DFT results

NH4NaMnP2O7·3H2O (Cc) by r2SCAN+U and HSE06 (remark: signs depend on the cell's orientation) => piezoelectric constant e31 -0.23 C m⁻², piezoelectric constant e32 -0.31 C m⁻², piezoelectric constant e33 -0.39 C m⁻², piezoelectric constant e35 -0.02 C m⁻²
Na5NpO6 (C2/m) by r²SCAN => single-axis rms displacement u_rms (Na, 0 K) 0.065 Å, single-axis rms displacement u_rms (Np, 0 K) 0.027 Å, single-axis rms displacement u_rms (O, 0 K) 0.059 Å
Sr2Zn2As3 (C2/m) by r²SCAN => average electronic dielectric constant 11.14
AuGeAs (C2) by r²SCAN (remark: signs depend on the cell's orientation) => piezoelectric constant e34 0.17 C m⁻², piezoelectric constant e36 -0.22 C m⁻²
Ga4GeSb2Se (I-42m), holes by r2SCAN + SOC (remark: The undoped crystal's own electrons and holes change the coefficient by 10 μV/K or more up to 10¹⁹ per cm³ at 600 K and up to 10¹⁹ at 900 K, and the second set's often at heavier doping and lower temperature too. Those values, of which some even have their sign reversed, hang on the gap, and on giving electrons and holes the same relaxation time. r2SCAN usually makes a gap too narrow. HSE06 gives these bands a gap of 0.58 eV) => peak τ-scaled power factor σS²/τ at 300 K 6.7 ×10¹⁰ W/(m K² s), peak τ-scaled power factor σS²/τ at 600 K 24 ×10¹⁰ W/(m K² s), peak τ-scaled power factor σS²/τ at 900 K 48 ×10¹⁰ W/(m K² s)
In4P6N12S (Cm), holes by r2SCAN + SOC (remark: The undoped crystal's own electrons and holes change the coefficient by 10 μV/K or more up to 10¹⁹ per cm³ at 900 K, and the second set's often at heavier doping and lower temperature too. Those values hang on the gap, and on giving electrons and holes the same relaxation time. r2SCAN usually makes a gap too narrow. HSE06 gives these bands a gap of 1.52 eV) => thermopower at 600 K for a doping level of 1e+18 cm⁻³ 702 μV K⁻¹, thermopower at 600 K for a doping level of 1e+19 cm⁻³ 504 μV K⁻¹, thermopower at 600 K for a doping level of 1e+20 cm⁻³ 307 μV K⁻¹, thermopower at 600 K for a doping level of 1e+21 cm⁻³ 114 μV K⁻¹
chalcopyrite BeSiN2 (I-42d), at 300 K by r²SCAN => cutoff frequency for 50% of the phonon heat transport in 100 nm grains 284 cm-1, cutoff frequency for 90% of the phonon heat transport in 100 nm grains 545 cm-1
InPSe3S (P1), p-type carriers by r2SCAN + SOC => thermopower at 300 K for a doping level of 1e+18 cm⁻³ 470 μV K⁻¹, thermopower at 300 K for a doping level of 1e+19 cm⁻³ 277 μV K⁻¹, thermopower at 300 K for a doping level of 1e+20 cm⁻³ 126 μV K⁻¹, thermopower at 300 K for a doping level of 1e+21 cm⁻³ 88 μV K⁻¹
Ac4O2S3F2 (P-3m1), temp. 600 K by r²SCAN => lattice thermal conductivity along the a axis 2.5 W m-1 K-1, phonon thermal conductivity along b 2.5 W m-1 K-1, c-axis phonon thermal conductivity kph 1.4 W m-1 K-1
CsAgPSe3 (P21/c) by r2SCAN+rVV10 => mean Cs on-site force constant 25 N/m, mean Ag on-site force constant 65 N/m, mean P on-site force constant 284 N/m, mean Se on-site force constant 119 N/m
Sr3In2As4 (Pnnm) by r2SCAN+rVV10 => first moment of the normalized strontium partial phonon density of states 111 cm-1, first moment of the normalized indium partial phonon density of states 117 cm-1, first moment of the normalized arsenic partial phonon density of states 144 cm-1
SrHfTe3 (C2/m), temp. 600 K by r2SCAN+rVV10 => lattice thermal conductivity along the a axis 1.1 W m-1 K-1, phonon thermal conductivity along b 0.98 W m-1 K-1, c-axis phonon thermal conductivity kph 0.72 W m-1 K-1
Ca2LaRuO6 (Pc), temp. 600 K by r²SCAN => cutoff frequency for 50% of the phonon heat transport 51 cm-1, cutoff frequency for 90% of the phonon heat transport 264 cm-1
CH3KO4S (P21/c) by r2SCAN+rVV10 => single-axis rms displacement u_rms (K, 298 K) 0.145 Å, single-axis rms displacement u_rms (H, 298 K) 0.270 Å, single-axis rms displacement u_rms (C, 298 K) 0.180 Å, single-axis rms displacement u_rms (O, 298 K) 0.158 Å, single-axis rms displacement u_rms (S, 298 K) 0.125 Å
ordered In0.5Ga0.5O (R-3m), temp. 600 K by r²SCAN => third- to second-order force ratio F3/F2 in percent at classical thermal displacements 23, 100 × τ_4ph⁻¹/τ_total⁻¹ for heat-carrying modes 13, percentage of lattice thermal conductivity from wave-like tunnelling 3
BaAl4As2O12 (I4/m), at 600 K by r²SCAN => lattice thermal conductivity along the a axis 5.2 W m-1 K-1, phonon thermal conductivity along b 5.2 W m-1 K-1, c-axis phonon thermal conductivity kph 7.3 W m-1 K-1